First-principles data

Formula	Space group	Case	Functional	Result
LaNi2Ge2	I4/mmm	(100) surface, 8.3 Å film	PW91	density of electronic states g(E) within roughly 0.2 eV on either side of the Fermi level 0.673 states/eV per atom
CuSn3O4	I4mm	sheet, 1 layer	LDA	density of electronic states g(E) within roughly 0.2 eV on either side of the Fermi level 0.253 states/eV per atom; maximum atom-resolved spin moment 0.000 μ_B
monoclinic Rh2Ru5(100) surface	C2/m	film 8.8 angstroms in thickness	PBEsol	density of electronic states g(E) within roughly 0.2 eV on either side of the Fermi level 1.269 states/eV per atom
tetragonal GaLi2PTe(110) surface	P4/mmm	film 10.2 angstroms in thickness	r2SCAN	density of electronic states g(E) within roughly 0.2 eV on either side of the Fermi level 0.224 states/eV per atom